First-principles data

| Crystal | System | Method | Remark | Result |
|---|---|---|---|---|
| SiO2 layer on Si(001) (model no. 2) | Si dangling bond (backed by three Si, a centre of the Pb family) near the interface, 1.2 Å into the Si from interface 2, total charge 0, reaction: Si-H + H′2 → Si-H′ + HH′ | r²SCAN | one path at one site in one model; the same calculation in HSE06 missed its lab check | energy of the transition state relative to the neutral passivated site alone and H2 in the gas 2.79 eV; energy of the final state relative to the neutral passivated site alone and H2 in the gas 0.29 eV |
| an N dangling bond (backed by two Al and one Ga) near the interface of Si3N4 on the polar faces of Al0.25Ga0.75N | 0.8 Å into the Al0.25Ga0.75N from interface 2, the N face, (000-1), of Al0.25Ga0.75N against Si3N4, total charge 0, reaction: N-H + H′2 → N-H′ + HH′ | r²SCAN | one path at one site in one model; an end point may not be fully relaxed; more than one step, with one saddle converged; not checked against measurements | energy of the transition state relative to the neutral passivated site alone and H2 in the gas 1.21 eV |
| Si dangling bond back-bonded to two Si and one O near the HfO2/Si(001) interface | 0.6 Å into the Si from interface 2, the lower (001) face of Si against HfO2, total charge 0, reaction: Si-H + H′2 → Si-H′ + HH′ | HISS | one path at one site in one model; the same calculation in HSE06 missed its lab check | energy of the transition state relative to the neutral passivated site alone and H2 in the gas 2.33 eV |
| unsaturated bond on a Si atom bonded to three N atoms, close to the interface of Si3N4 on the polar faces of GaN | 5.1 Å into the amorphous Si3N4 from interface 2, the N face, (000-1), of GaN against Si3N4, total charge 0, reaction: Si-H + H′2 → Si-H′ + HH′ | r2SCAN+rVV10 | one path at one site in one model; a route with other bond changes is lower; not checked against measurements | energy of the transition state relative to the neutral passivated site alone and H2 in the gas 2.99 eV |
| unsaturated bond on a Ga atom bonded to three N atoms, close to the interface of SiO2 on the polar faces of GaN | 0.7 Å into the GaN from interface 1, the Ga face, (0001), of GaN against SiO2, total charge 0, reaction: Ga-H + H′2 → Ga-H′ + HH′ | r2SCAN+rVV10 | one path at one site in one model; an end point may not be fully relaxed; more than one step, with one saddle converged; not checked against measurements | energy of the transition state relative to the neutral passivated site alone and H2 in the gas 1.07 eV |